Formula & Symmetry & Functional & Lowest zone-centre optic mode frequency (negative when imaginary) [1/cm] \\
\hline
orthorhombic SnPbMg$_{2}$Te$_{4}$ & Pmm2, orthorhombic & GGA-PBEsol & 35.26 \\
cubic GaRuGe & F$\bar{4}$3m, cubic & GGA-PBEsol & 182.4 \\